{"formula": "hexagonal IrLa₃Pd₂Sn₃", "sg": "P6̄2m", "case": "neutral native Sn interstitial, 27-atom supercell, referenced to the pure elements", "xc": "r2SCAN-L", "remark": "doubtful: it includes the strain energy of another functional's geometry", "formation enthalpy [eV]": 2.77}
{"formula": "tetragonal Fe₂HfMg₄Rh₈Zr", "sg": "I4/mmm", "xc": "SevenNet-l3i5 (machine-learned potential)", "bulk elastic modulus [GPa]": 144}
{"formula": "kesterite Cu2ZnSnSe4", "sg": "I-4", "case": "Hf substituting for Cu (site 1 of 2), 1 in 10", "xc": "GGA-PBEsol", "remark": "doubtful", "energy of substitution [eV]": -0.15}
{"formula": "orthorhombic Ni₅Pt₆Zn", "sg": "Immm", "case": "(0 0 1) surface plane, 5.7 Å slab", "xc": "r²SCAN", "remark": "doubtful", "net magnetization [μB/atom]": 0.57}
{"formula": "delafossite copper aluminum oxide", "sg": "R3̄m", "case": "Hg at the Al position, 1 of 7 replaced", "xc": "HSE", "remark": "doubtful: it includes the strain energy of another functional's geometry", "energy of substitution [eV]": 9.77}
{"formula": "rhombohedral Al₃CuNi", "sg": "R3m", "case": "(112̄0) surface plane, 5.5 Å slab", "xc": "r²SCAN", "surface energy per unit area [J/m2]": 1.44}
{"formula": "pseudowollastonite-type strontium metasilicate", "case": "B at the Si position (site 1 of 2), 1 of 6 replaced", "xc": "r²SCAN", "cell spin magnetic moment [μB]": 1, "largest local spin magnetic moment μ_spin [μB]": 0.367}
{"formula": "AgRu", "sg": "R-3m", "case": "(11-20) surface, 5.4 Å film", "xc": "r²SCAN", "surface energy per unit area [J/m2]": 1.65}
{"formula": "tetragonal Rh₄Y₃Zr", "sg": "P4/mmm", "case": "neutral Rh-site vacancy (8-fold site), calculated in a cell of 32 atoms", "xc": "r²SCAN", "mean outward relaxation of the nearest neighbours around the defect [angstrom]": -0.005, "displacement d_max of the most displaced host atom [angstrom]": 0.077}
{"formula": "tetragonal RhTi₅", "sg": "P4/mmm", "case": "vanadium at the Ti position (next to 1 Rh and 12 Ti), 1 of 20 replaced", "xc": "MS-PBEl", "density of states within about 0.4 eV of the Fermi energy [states/eV per atom]": 1.202}
{"formula": "Ni6InSn", "sg": "P-6m2", "xc": "HSE", "density of states within about 0.4 eV of the Fermi energy [states/eV per atom]": 0.539}
{"formula": "monoclinic Cu₂O₁₀P₂U", "sg": "C2/m", "case": "neutral P-on-Cu antisite defect, calculated in a cell of 30 atoms", "xc": "r²SCAN", "remark": "doubtful", "cell spin magnetic moment [μB]": 0.378, "largest local spin magnetic moment μ_spin [μB]": 0.695}
{"formula": "trigonal Au₃CuNi₂Sn₆", "sg": "P3̄1m", "case": "(112̄0) surface plane, 3.6 Å slab", "xc": "HSE", "remark": "doubtful: it includes the strain energy of another functional's geometry", "surface energy per unit area [J/m2]": 0.74}
{"formula": "monoclinic BaInO₅Ta", "sg": "C2/c", "case": "(1 1 0) surface plane, 11.0 Å slab", "xc": "vdW-DF3-opt1", "valence band maximum below the vacuum level [eV]": 5.46}
{"formula": "monoclinic Br₆Cd₂Sn", "sg": "C2/m", "case": "In at the Cd position, 1 of 8 replaced", "xc": "rVV10", "energy of substitution [eV]": 0.75}
{"formula": "monoclinic AgCu₈In₆Pd₅Sn₄", "sg": "Pm", "xc": "PET-OMAD-S (machine-learned potential)", "volume per atom [Å3/atom]": 18.5}